Simulation summary

* rhombohedral Sc2TeS in R3m, -1% isotropic strain within the (11-20) plane: DFT (PBEsol) mean atomic volume 20.0 Å3/atom
* monoclinic Ba2Bi2O2TeS2 in C2/m: TPSS (remark: doubtful: it includes the strain energy of another functional's geometry) enthalpy of mixing ΔH_mix from the C2/m end members Ba2Bi2O2S3 and Ba2Bi2O2Te3 29.56 meV atom⁻¹
* tetragonal LaCoCd5 in P4/mmm: hybrid DFT (HSE06) calculated band gap Eg 0.00 eV
* trigonal RbSnAs in P3m1: PET-MAD-S 1.6 (machine-learned potential) mean atomic volume 33.5 Å3/atom
* wurtzite BeS, +2% isotropic strain within the (0001) plane: DFT (r2SCAN) strain energy Es 8.030 meV atom⁻¹, average in-plane stress (σxx + σyy)/2 (tensile > 0) 4.401 GPa
* tetragonal Ge5S2Se3 in I4/mmm: r²SCAN50 mean atomic volume 22.1 Å3/atom
* rhombohedral SnCd3SeTe3 in R3m, keeping the SnGe3SeTe3 lattice: hybrid DFT (HSE06) calculated band gap Eg 0.00 eV
* cubic NaMoTl2F6 in Fm-3m: optB86b-vdW largest single-site spin moment (m_max) 2.580 μ_B